DFT results

According to EAM (force field), CuMoPt<sub>2</sub> in Pmmm, orthorhombic (remark: without LO-TO splitting) has a highest Γ-point phonon frequency of 205 cm⁻¹.
At the PET-OMat-S (machine-learned potential) level, BKO<sub>4</sub>Ti in I-4, tetragonal (remark: doubtful: the cell is unstable against strain in DFT) shows an elastic stiffness c44 of 10.05 GPa, a polycrystalline Poisson's ratio ν (Hill average) of 0.310, a longitudinal sound velocity v<sub>l</sub> (polycrystalline) of 5.856 km s⁻¹, a shear sound speed (polycrystalline) of 3.070 km s⁻¹ and an elastic Debye temperature θ<sub>D</sub> of 412.8 K.
According to r²SCANh, aluminium monotelluride in R3m, rhombohedral has a calculated minimum direct band gap of 2.683 eV.
At the DD-RSH-CAM level, ordered CdS<sub>0.75</sub>Se<sub>0.25</sub> in Pmm2, orthorhombic shows a calculated minimum direct band gap of 2.302 eV.